Simulation summary

* Sn3SiSe6O2 (C222): r²SCAN ρ 5.503 g/cm3, avg. NN distance rNN 2.286 angstrom, lattice parameter along the a axis 7.328 angstrom, lattice parameter b 9.620 angstrom, length of lattice vector c 7.619 angstrom, nearest-neighbor distance averaged over O atoms 1.712 angstrom
* ZrTi2Pt4Si4 (Imm2): r²SCAN ρ 10.45 g/cm3, avg. NN distance rNN 2.464 angstrom, lattice parameter along the a axis 3.965 angstrom, lattice parameter b 6.775 angstrom, length of lattice vector c 12.78 angstrom, average nearest-neighbor distance around Zr (CN = 6) 2.831 angstrom
* TaV₂Ir₃Rh₃Co₃ (P-1): r²SCAN ρ 14.27 g/cm3, avg. NN distance rNN 2.594 angstrom, lattice parameter along the a axis 5.253 angstrom, lattice parameter b 5.265 angstrom, length of lattice vector c 6.468 angstrom, average nearest-neighbor distance around V (CN = 12) 2.633 angstrom
* Pb₃Sn₃Te₅Se (C2/m): PBEsol ρ 7.465 g/cm3, avg. NN distance rNN 3.115 angstrom, lattice parameter along the a axis 44.41 angstrom, lattice parameter b 4.467 angstrom, length of lattice vector c 7.717 angstrom, ∠(a, c) of the conventional cell 99.93 degrees
* LaY3HfZr3O14 (R-3m): r²SCAN ρ 6.094 g/cm3, avg. NN distance rNN 2.132 angstrom, lattice parameter along the a axis 7.472 angstrom, length of lattice vector c 18.29 angstrom, average nearest-neighbor distance around Hf (CN = 6) 2.063 angstrom, average nearest-neighbor distance around Zr (CN = 6) 2.089 angstrom
* CsK5H4F2 (C2/m): HSE06 ρ 2.241 g/cm3, avg. NN distance rNN 2.754 angstrom, lattice parameter along the a axis 6.952 angstrom, lattice parameter b 12.06 angstrom, length of lattice vector c 6.935 angstrom, ∠(a, c) of the conventional cell 109.3 degrees
* Cs₂K₂CdAsP (R3m): HSE06 ρ 3.123 g/cm3, avg. NN distance rNN 3.086 angstrom, lattice parameter along the a axis 5.906 angstrom, length of lattice vector c 29.70 angstrom, nearest-neighbor distance averaged over P atoms 2.403 angstrom, nearest-neighbor distance averaged over As atoms 2.492 angstrom
* TaPt₂S₅Te (Cm): r²SCAN+D3(BJ) ρ 7.694 g/cm3, avg. NN distance rNN 2.410 angstrom, lattice parameter along the a axis 13.22 angstrom, lattice parameter b 3.508 angstrom, length of lattice vector c 8.289 angstrom, ∠(a, c) of the conventional cell 105.3 degrees
* CsTiTeSe (Cc): HSE06 ρ 3.992 g/cm3, avg. NN distance rNN 2.848 angstrom, lattice parameter along the a axis 8.239 angstrom, lattice parameter b 13.55 angstrom, length of lattice vector c 6.250 angstrom, ∠(a, c) of the conventional cell 112.5 degrees
* Au₄Bi₄O₄SeS₃ (Imm2): r²SCAN ρ 10.30 g/cm3, avg. NN distance rNN 2.377 angstrom, lattice parameter along the a axis 5.656 angstrom, lattice parameter b 5.681 angstrom, length of lattice vector c 18.69 angstrom, average nearest-neighbor distance around S (CN = 2) 2.391 angstrom
* TaNb5Cd4 (Cmmm): r²SCAN ρ 9.456 g/cm3, avg. NN distance rNN 2.859 angstrom, lattice parameter along the a axis 4.791 angstrom, lattice parameter b 16.76 angstrom, length of lattice vector c 4.791 angstrom, average nearest-neighbor distance around Ta (CN = 8) 2.789 angstrom
* InGaAl₂P₂SbAs (Cm): r²SCAN ρ 4.246 g/cm3, avg. NN distance rNN 2.467 angstrom, lattice parameter along the a axis 15.22 angstrom, lattice parameter b 4.068 angstrom, length of lattice vector c 7.085 angstrom, ∠(a, c) of the conventional cell 117.6 degrees
* MoW₂Ni₃P₃ (Amm2): r²SCAN ρ 11.13 g/cm3, avg. NN distance rNN 2.287 angstrom, lattice parameter along the a axis 3.755 angstrom, lattice parameter b 10.07 angstrom, length of lattice vector c 5.779 angstrom, average nearest-neighbor distance around W (CN = 15) 2.759 angstrom
* La2Cu2AsP (C2/m): r²SCAN ρ 6.822 g/cm3, avg. NN distance rNN 2.598 angstrom, lattice parameter along the a axis 18.60 angstrom, lattice parameter b 4.082 angstrom, length of lattice vector c 7.085 angstrom, ∠(a, c) of the conventional cell 112.4 degrees
* HfZrIr2Sb2 (P-42m): r²SCAN ρ 11.54 g/cm3, avg. NN distance rNN 2.741 angstrom, lattice parameter along the a axis 6.430 angstrom, length of lattice vector c 6.248 angstrom, average nearest-neighbor distance around Hf (CN = 4) 2.731 angstrom, average nearest-neighbor distance around Zr (CN = 4) 2.758 angstrom
* TaNbZn6 (Pmm2): r²SCAN ρ 8.943 g/cm3, avg. NN distance rNN 2.702 angstrom, average nearest-neighbor distance around Ta (CN = 12) 2.841 angstrom, average nearest-neighbor distance around Nb (CN = 12) 2.843 angstrom